Simulation summary

TaC (Fm$\bar{3}$m), sodium-for-tantalum substitution, chemical potentials bounded by the elemental phases or spontaneous vacancy formation, competing compounds not considered; PBEsol on r²SCAN geometries (remark: not checked against measurements); solution energy (Ta-rich, Na from bulk Na) 2.53 eV; solution energy (C-rich, Na from bulk Na) 2.10 eV
NiSi2 (Fm-3m), interstitial O, most stable site, O next to 2 Si and 1 Ni, O taken from H2O with release of H2; RPBE on rescaled r²SCAN geometries (remark: not checked against measurements); solution energy (without zero-point energy) 1.71 eV; solution energy (with zero-point energy from r2SCAN) 1.51 eV
NbSi$_{2}$ (P6$_{2}$22), lanthanum-for-niobium substitution, chemical potentials bounded by the elemental phases or spontaneous vacancy formation, competing compounds not considered; optB86b-vdW on r²SCAN geometries (remark: not checked against measurements); solution energy (Nb-rich, La from bulk La) 3.86 eV; solution energy (Si-rich, La from bulk La) 2.26 eV
Ni2Si (Pnma), interstitial Os; RPBE on r²SCAN geometries (remark: not checked against measurements; it pushes an atom of Ni off its site); solution energy (against bulk Os) 3.38 eV
TaN (P$\bar{6}$m2), indium-for-tantalum substitution; optB86b-vdW on r²SCAN geometries (remark: not checked against measurements); solution energy (against bulk In and bulk Ta) 5.23 eV
MoSi$_{2}$ (I4/mmm), iron-for-silicon substitution, chemical potentials bounded by the elemental phases or spontaneous vacancy formation, competing compounds not considered; r²SCAN (remark: not checked against measurements; may not be converged with the cell's size); solution energy (Mo-rich, Fe from bulk Fe) 1.14 eV; solution energy (Si-rich, Fe from bulk Fe) 1.85 eV
WSi2 (I4/mmm), Nb on W's site; RPBE on r²SCAN geometries (remark: not checked against measurements; may not be converged with the cell's size); solution energy (against bulk Nb and bulk W) -0.53 eV
NbAl$_{3}$ (I4/mmm), cobalt-for-aluminum substitution, energetically preferred site among the inequivalent ones; PBEsol on r²SCAN geometries (remark: not checked against measurements); solution energy (against bulk Co and bulk Al) 1.15 eV
TiAl$_{3}$ (I4/mmm), potassium-for-aluminum substitution, energetically preferred site among the inequivalent ones; RPBE on r²SCAN geometries (remark: not checked against measurements); solution energy (against bulk K and bulk Al) 4.89 eV
RuSi (Pm$\bar{3}$m), interstitial cadmium; optB86b-vdW on r²SCAN geometries (remark: not checked against measurements; it pushes an atom of Si off its site); solution energy (against bulk Cd) 7.54 eV
Ta$_{2}$AlC (P6$_{3}$/mmc), iridium-for-aluminum substitution; RPBE on r²SCAN geometries (remark: not checked against measurements); solution energy (against bulk Ir and bulk Al) 0.20 eV
gallium interstitial in amorphous La$_{2}$O$_{3}$, charge state q = +1, electron chemical potential at midgap, average over the cells' most stable sites; r²SCAN (remark: not checked against measurements; a learned potential made the glass; the glass settled further in some cells; charge or spin leaves the guest in some cells); solution energy (against bulk Ga) 0.00 eV; solution energy (against a free Ga atom) -2.84 eV
Ni$_{2}$Al$_{3}$ (P$\bar{3}$m1), tungsten-for-nickel substitution, chemical potentials bounded by the elemental phases or spontaneous vacancy formation, competing compounds not considered; RPBE on r²SCAN geometries (remark: not checked against measurements); solution energy (Ni-rich, W from bulk W) 3.51 eV; solution energy (Al-rich, W from bulk W) 2.02 eV
Ni3Si (Pm-3m), interstitial Cl, most stable site, Cl taken from HCl with release of H2; PBEsol on rescaled r²SCAN geometries (remark: not checked against measurements; the small cell strains the interstitial, raising its energy); solution energy (without zero-point energy) 7.13 eV; solution energy (with zero-point energy from r2SCAN) 7.16 eV
SiN:H (Si-rich, amorphous, H content 13 at.%, model Si$_{52}$N$_{56}$H$_{16}$), one He atom, most favorable site in one cell, center to nearest glass atom 2.14 Å before insertion, shortest contact after insertion 2.16 Å for He–H; rev-vdW-DF2 on r²SCAN+rVV10 geometries (remark: not checked against measurements; the glass is a bond-switching model); solution energy (from the free gas, negative if bound) 0.06 eV
Mo$_{3}$Si (Pm$\bar{3}$n), titanium-for-molybdenum substitution, chemical potentials bounded by the elemental phases or spontaneous vacancy formation, competing compounds not considered; optB86b-vdW on r²SCAN geometries (remark: not checked against measurements); solution energy (Mo-rich, Ti from bulk Ti) -0.93 eV; solution energy (Si-rich, Ti from bulk Ti) -1.33 eV
NbN (P-6m2), Pd on Nb's site, rich limits set by the pure elements or spontaneous vacancies, ignoring other compounds; optB86b-vdW on r²SCAN geometries (remark: not checked against measurements); solution energy (Nb-rich, Pd from bulk Pd) 3.88 eV; solution energy (N-rich, Pd from bulk Pd) 1.21 eV
Pd$_{2}$Si (P$\bar{6}$2m), interstitial magnesium; PBEsol on r²SCAN geometries (remark: not checked against measurements); solution energy (against bulk Mg) -0.04 eV
gallium interstitial in amorphous Y$_{2}$O$_{3}$, charge 0 e, most stable site in each amorphous cell, cell-averaged; PBEsol on r²SCAN geometries (remark: not checked against measurements; a learned potential made the glass; the glass settled further in some cells); solution energy (against bulk Ga) 1.24 eV; solution energy (against a free Ga atom) -1.83 eV
Nb$_{2}$N (P$\bar{3}$1m), indium-for-nitrogen substitution, lowest-energy inequivalent site, rich limits bounded by the elemental phases or spontaneous vacancy formation, competing compounds not considered; RPBE on r²SCAN geometries (remark: not checked against measurements); solution energy (Nb-rich, In from bulk In) 6.36 eV; solution energy (N-rich, In from bulk In) 8.79 eV
W$_{2}$C (P$\bar{3}$1m), antimony-for-carbon substitution, lowest-energy inequivalent site, rich limits bounded by the elemental phases or spontaneous vacancy formation, competing compounds not considered; RPBE on r²SCAN geometries (remark: not checked against measurements); solution energy (W-rich, Sb from bulk Sb) 7.29 eV; solution energy (C-rich, Sb from bulk Sb) 7.40 eV
IrO$_{2}$ (P4$_{2}$/mnm), gallium-for-iridium substitution; RPBE on r²SCAN geometries (remark: not checked against measurements); solution energy (against bulk Ga and bulk Ir) -2.59 eV
amorphous Si$_{40}$O$_{70}$ (SiOₓ, x = 1.75), one N2 molecule, most favorable site in one cell, center to nearest glass atom 3.17 Å before insertion, shortest contact after insertion 3.17 Å for N–O; r²SCAN+rVV10 (remark: not checked against measurements; the glass is a bond-switching model); solution energy (from the free gas, negative if bound) -0.32 eV; zero-point correction to the solution energy 0.02 eV
Au interstitial in hydrogenated amorphous silicon nitride (a-SiN:H, 20 at.% H), charge state q = +2, electron chemical potential at midgap, average over the cells' most stable sites; DD-PBE0 on r²SCAN geometries (remark: not checked against measurements; the glass is a bond-switching model; an electronic state is unsure; charge or spin leaves the guest in some cells; the guest binds to a flaw of the glass in some cells); solution energy (against a free Au atom) 1.03 eV